Crystal & Case & Method & Remark & Result \\
\hline
gaseous Sn(MeCp)2 & name: bis(methylcyclopentadienyl)tin & binary-encounter-Bethe (BEB) theory on G0W0 levels//ωB97X-D3(BJ) & not checked against measurements & σ$_{ion}$ (total, electron impact, 8 eV) 0.125 Å²; σ$_{ion}$ (total, electron impact, 10 eV) 1.81 Å²; σ$_{ion}$ (total, electron impact, 12 eV) 3.96 Å²; σ$_{ion}$ (total, electron impact, 15 eV) 8.17 Å²; σ$_{ion}$ (total, electron impact, 20 eV) 16.0 Å²; σ$_{ion}$ (total, electron impact, 30 eV) 26.8 Å² \\
gaseous Ca(allyl)2 & name: bis(allyl)calcium & binary-encounter-Bethe (BEB) theory on G0W0 levels//ωB97X-D3(BJ) & not checked against measurements & σ$_{ion}$ (total, electron impact, 8 eV) 0.282 Å²; σ$_{ion}$ (total, electron impact, 10 eV) 1.44 Å²; σ$_{ion}$ (total, electron impact, 12 eV) 2.62 Å²; σ$_{ion}$ (total, electron impact, 15 eV) 5.17 Å²; σ$_{ion}$ (total, electron impact, 20 eV) 9.69 Å²; σ$_{ion}$ (total, electron impact, 30 eV) 15.8 Å² \\
gaseous MgCl(NiPr2) & name: chloro(diisopropylamido)magnesium & binary-encounter-Bethe (BEB) theory on Hartree-Fock orbitals with an ωB97M-V threshold & not checked against measurements & σ$_{ion}$ (total, electron impact, 8 eV) 0.0964 Å²; σ$_{ion}$ (total, electron impact, 10 eV) 0.549 Å²; σ$_{ion}$ (total, electron impact, 12 eV) 1.07 Å²; σ$_{ion}$ (total, electron impact, 15 eV) 3.24 Å²; σ$_{ion}$ (total, electron impact, 20 eV) 8.50 Å²; σ$_{ion}$ (total, electron impact, 30 eV) 16.1 Å² \\
gaseous TaCl3(NEtMe) & name: trichloro(ethylmethylamido)tantalum & binary-encounter-Bethe (BEB) theory on G0W0 levels//ωB97X-D3(BJ) & not checked against measurements & σ$_{ion}$ (total, electron impact, 8 eV) 0.155 Å²; σ$_{ion}$ (total, electron impact, 10 eV) 0.469 Å²; σ$_{ion}$ (total, electron impact, 12 eV) 1.09 Å²; σ$_{ion}$ (total, electron impact, 15 eV) 4.31 Å²; σ$_{ion}$ (total, electron impact, 20 eV) 10.5 Å²; σ$_{ion}$ (total, electron impact, 30 eV) 18.9 Å² \\
gaseous Ga(tBu)2 & name: bis(tert-butyl)gallium & binary-encounter-Bethe (BEB) theory on G0W0 levels//ωB97X-D3(BJ) & not checked against measurements & σ$_{ion}$ (total, electron impact, 8 eV) 0.270 Å²; σ$_{ion}$ (total, electron impact, 10 eV) 0.961 Å²; σ$_{ion}$ (total, electron impact, 12 eV) 1.79 Å²; σ$_{ion}$ (total, electron impact, 15 eV) 4.64 Å²; σ$_{ion}$ (total, electron impact, 20 eV) 11.0 Å²; σ$_{ion}$ (total, electron impact, 30 eV) 19.9 Å² \\
gaseous AlMe(dmae) & name: (2-dimethylaminoethoxo)(methyl)aluminium & binary-encounter-Bethe (BEB) theory on G0W0 levels//ωB97X-D3(BJ) & not checked against measurements & σ$_{ion}$ (total, electron impact, 8 eV) 0.484 Å²; σ$_{ion}$ (total, electron impact, 10 eV) 1.04 Å²; σ$_{ion}$ (total, electron impact, 12 eV) 1.99 Å²; σ$_{ion}$ (total, electron impact, 15 eV) 4.07 Å²; σ$_{ion}$ (total, electron impact, 20 eV) 8.71 Å²; σ$_{ion}$ (total, electron impact, 30 eV) 15.5 Å² \\
gaseous Zr(MeCp)2 & name: bis(methylcyclopentadienyl)zirconium & binary-encounter-Bethe (BEB) theory on G0W0 levels//ωB97X-D3(BJ) & not checked against measurements & σ$_{ion}$ (total, electron impact, 8 eV) 1.83 Å²; σ$_{ion}$ (total, electron impact, 10 eV) 3.96 Å²; σ$_{ion}$ (total, electron impact, 12 eV) 6.22 Å²; σ$_{ion}$ (total, electron impact, 15 eV) 10.7 Å²; σ$_{ion}$ (total, electron impact, 20 eV) 18.6 Å²; σ$_{ion}$ (total, electron impact, 30 eV) 29.2 Å² \\
gaseous InMe(OMe) & name: methoxo(methyl)indium & binary-encounter-Bethe (BEB) theory on G0W0 levels//ωB97X-D3(BJ) & not checked against measurements & σ$_{ion}$ (total, electron impact, 8 eV) 0.0443 Å²; σ$_{ion}$ (total, electron impact, 10 eV) 0.382 Å²; σ$_{ion}$ (total, electron impact, 12 eV) 1.10 Å²; σ$_{ion}$ (total, electron impact, 15 eV) 2.40 Å²; σ$_{ion}$ (total, electron impact, 20 eV) 5.14 Å²; σ$_{ion}$ (total, electron impact, 30 eV) 8.96 Å² \\
gaseous SiCl(NMe2)2 & name: chlorobis(dimethylamido)silicon & binary-encounter-Bethe (BEB) theory on G0W0 levels//ωB97X-D3(BJ) & not checked against measurements & σ$_{ion}$ (total, electron impact, 8 eV) 0.0585 Å²; σ$_{ion}$ (total, electron impact, 10 eV) 0.577 Å²; σ$_{ion}$ (total, electron impact, 12 eV) 1.49 Å²; σ$_{ion}$ (total, electron impact, 15 eV) 3.88 Å²; σ$_{ion}$ (total, electron impact, 20 eV) 9.22 Å²; σ$_{ion}$ (total, electron impact, 30 eV) 16.8 Å² \\
gaseous LaH(NEtMe)2 & name: bis(ethylmethylamido)hydridolanthanum & binary-encounter-Bethe (BEB) theory on Hartree-Fock orbitals with an ωB97M-V threshold & not checked against measurements & σ$_{ion}$ (total, electron impact, 8 eV) 0.116 Å²; σ$_{ion}$ (total, electron impact, 10 eV) 1.04 Å²; σ$_{ion}$ (total, electron impact, 12 eV) 2.43 Å²; σ$_{ion}$ (total, electron impact, 15 eV) 5.01 Å²; σ$_{ion}$ (total, electron impact, 20 eV) 10.6 Å²; σ$_{ion}$ (total, electron impact, 30 eV) 18.7 Å² \\
gaseous AlMe(NH2) & name: amido(methyl)aluminium & binary-encounter-Bethe (BEB) theory on G0W0 levels//ωB97X-D3(BJ) & not checked against measurements & σ$_{ion}$ (total, electron impact, 8 eV) 0.0808 Å²; σ$_{ion}$ (total, electron impact, 10 eV) 0.484 Å²; σ$_{ion}$ (total, electron impact, 12 eV) 1.17 Å²; σ$_{ion}$ (total, electron impact, 15 eV) 2.39 Å²; σ$_{ion}$ (total, electron impact, 20 eV) 4.67 Å²; σ$_{ion}$ (total, electron impact, 30 eV) 7.54 Å² \\
gaseous Ni(CO)2(CNMe) & name: dicarbonyl(methyl isocyanide)nickel & binary-encounter-Bethe (BEB) theory on Hartree-Fock orbitals with an ωB97M-V threshold & not checked against measurements; its ionization threshold is unsure & σ$_{ion}$ (total, electron impact, 8 eV) 0.0685 Å²; σ$_{ion}$ (total, electron impact, 10 eV) 0.360 Å²; σ$_{ion}$ (total, electron impact, 12 eV) 0.718 Å² \\
gaseous MnCp(CO)(OH2) & name: aqua(carbonyl)(cyclopentadienyl)manganese & binary-encounter-Bethe (BEB) theory on G0W0 levels//ωB97X-D3(BJ) & not checked against measurements; a ground state's spin is unsure & σ$_{ion}$ (total, electron impact, 8 eV) 0.363 Å²; σ$_{ion}$ (total, electron impact, 10 eV) 1.20 Å²; σ$_{ion}$ (total, electron impact, 12 eV) 2.25 Å²; σ$_{ion}$ (total, electron impact, 15 eV) 4.32 Å²; σ$_{ion}$ (total, electron impact, 20 eV) 8.64 Å²; σ$_{ion}$ (total, electron impact, 30 eV) 15.2 Å² \\
gaseous Hf(MeCp)2Me & name: methylbis(methylcyclopentadienyl)hafnium & binary-encounter-Bethe (BEB) theory on G0W0 levels//ωB97X-D3(BJ) & not checked against measurements & σ$_{ion}$ (total, electron impact, 8 eV) 0.824 Å²; σ$_{ion}$ (total, electron impact, 10 eV) 2.50 Å²; σ$_{ion}$ (total, electron impact, 12 eV) 4.72 Å²; σ$_{ion}$ (total, electron impact, 15 eV) 9.35 Å²; σ$_{ion}$ (total, electron impact, 20 eV) 17.9 Å²; σ$_{ion}$ (total, electron impact, 30 eV) 29.8 Å² \\
gaseous Co(CO)2(NO)(OH2) & name: aquadicarbonyl(nitrosyl)cobalt & binary-encounter-Bethe (BEB) theory on G0W0 levels//ωB97X-D3(BJ) & not checked against measurements; spin-contaminated & σ$_{ion}$ (total, electron impact, 8 eV) 0.0430 Å²; σ$_{ion}$ (total, electron impact, 10 eV) 0.552 Å²; σ$_{ion}$ (total, electron impact, 12 eV) 1.19 Å²; σ$_{ion}$ (total, electron impact, 15 eV) 2.10 Å²; σ$_{ion}$ (total, electron impact, 20 eV) 4.70 Å²; σ$_{ion}$ (total, electron impact, 30 eV) 9.39 Å² \\
gaseous HfCl(NH3) & name: amminechlorohafnium & binary-encounter-Bethe (BEB) theory on G0W0 levels//ωB97X-D3(BJ) & not checked against measurements & σ$_{ion}$ (total, electron impact, 8 eV) 1.82 Å²; σ$_{ion}$ (total, electron impact, 10 eV) 3.37 Å²; σ$_{ion}$ (total, electron impact, 12 eV) 4.84 Å²; σ$_{ion}$ (total, electron impact, 15 eV) 7.12 Å²; σ$_{ion}$ (total, electron impact, 20 eV) 9.90 Å²; σ$_{ion}$ (total, electron impact, 30 eV) 13.0 Å² \\